compound; system; functional; remark; effective CN in cation plane 7, counted from the surface toward which the polarization points; effective CN in cation plane 8, counted from the surface toward which the polarization points
freestanding Hf0.5Zr0.5O2 membrane with (011) faces and 8 cation layers, derived from the polar oIII polymorph (Pca2_1); polar axis c, Hf and Zr in alternate planes, with 3 HF taken up on each face per 37 Å² cell; r2SCAN+rVV10; not checked against measurements; 6.6; 6.5
freestanding HfO2 membrane with (101) faces and 8 cation layers, derived from the polar oIII polymorph (Pca2_1); polar axis c, in-plane lattice relaxed, with areas as cut, bare, faces named by its polarization as cut; r2SCAN+rVV10; "not checked against measurements; the film left that phase as it relaxed, and what it became depends on the search"; 6.9; 5.1